formula  system  method  remark  result
missing O atom near the interface of amorphous Al2O3 with amorphous In3GaZn2O8  a-Al2O3 side of interface 1, d = 1.3 Å  DFT (r2SCAN)  one site in one model; one charge is only metastable; a nearby site is lower; a lower state of another sort isn't counted; a lower structure may be missing; the same calculation in HSE06 missed its lab check  (+2/+1) charge transition level above the VBM of amorphous In3GaZn2O8 2.42 eV; (+2/0) charge transition level above the VBM of amorphous In3GaZn2O8 2.10 eV
an O vacancy with added NH near the interface of amorphous HfO2 on amorphous In3GaZn2O8  0.5 Å into the amorphous In3GaZn2O8 from interface 1  HISS  one site in one model; a metastable level in HSE06; the glass itself may hold the carrier; the passivant doesn't stay bonded at the defect; the same calculation in HSE06 missed its lab check  (+1/0) charge transition level above the VBM of amorphous In3GaZn2O8 0.96 eV